Within DFT-HSE06, an N vacancy near the interface, SiO2 on Si3N4 (within a-Si3N4, 3.1 Å beyond interface 1, first shell of 3 Si) (remark: one site in one model; a metastable level; the glass itself may hold the carrier; this method missed its lab check) is found to have a thermodynamic charge-state transition energy (+3/+2) measured from the valence band top of amorphous Si3N4 of 0.56 eV, a (+3/+2) charge transition level below the CBM of amorphous Si3N4 of 3.88 eV, a thermodynamic charge-state transition energy (+3/+2) measured from the valence band top of amorphous SiO2 of 2.98 eV, a (+3/+2) charge transition level below the CBM of amorphous SiO2 of 4.50 eV, a thermodynamic charge-state transition energy (+2/+1) measured from the valence band top of amorphous Si3N4 of 0.22 eV and a (+2/+1) charge transition level below the CBM of amorphous Si3N4 of 4.23 eV.